compound, space group, experiment, theory, result
InSbTe2, R3m, -, Boltzmann equation in r2SCAN+rVV10, r2SCAN BTE coherent share of κ_lat at 300 K 16.61 %; r2SCAN Boltzmann-equation mean phonon linewidth relative to frequency at 300 K 4.71 %
Zr2La2O7, Fd-3m, "thermal conductivity = 1.55 W/(m K) (pyrochlore, approximate, at elevated temperature up to about 800 C)", Boltzmann equation in r2SCAN, r2SCAN BTE coherent share of κ_lat at 300 K 22.91 %; max/min LTC anisotropy at 300 K (DFT-r2SCAN + BTE) 1.00; lowest principal lattice thermal conductivity at 300 K from the phonon Boltzmann equation with r2SCAN force constants 2.44 W/(m·K); r2SCAN average phonon linewidth-to-frequency ratio at 300 K 4.5 %; directionally averaged lattice thermal conductivity κ_L at 300 K from the r2SCAN phonon BTE 2.44 W/(m·K)
ordered AgInTe0.5S1.5, C2, -, Boltzmann equation in r2SCAN, r2SCAN BTE coherent share of κ_lat at 300 K 11.88 %; max/min LTC anisotropy at 300 K (DFT-r2SCAN + BTE) 1.40; lowest principal lattice thermal conductivity at 300 K from the phonon Boltzmann equation with r2SCAN force constants 0.67 W/(m·K); r2SCAN Boltzmann-equation mean phonon linewidth relative to frequency at 300 K 4.33 %; directionally averaged lattice thermal conductivity κ_L at 300 K from the r2SCAN phonon BTE 0.79 W/(m·K)
ordered ZnTe0.25S0.75, R3m, -, Boltzmann equation in r2SCAN+rVV10, r2SCAN BTE coherent share of κ_lat at 300 K 2.00 %; max/min LTC anisotropy at 300 K (DFT-r2SCAN + BTE) 1.43; lowest principal lattice thermal conductivity at 300 K from the phonon Boltzmann equation with r2SCAN force constants 8.93 W/(m·K); r2SCAN Boltzmann-equation mean phonon linewidth relative to frequency at 300 K 1.80 %; directionally averaged lattice thermal conductivity κ_L at 300 K from the r2SCAN phonon BTE 11.49 W/(m·K); average lattice thermal conductivity at 300 K for a grain size of 20 nm (r2SCAN+rVV10) 2.66 W/(m·K)